First-principles data

Crystal  Symmetry  Theory  Remark  Highest zone-center phonon frequency [cm⁻¹]
trigonal intermetallic PtIrAl  #156  PET-OMat-S (machine-learned potential)  without LO-TO splitting  403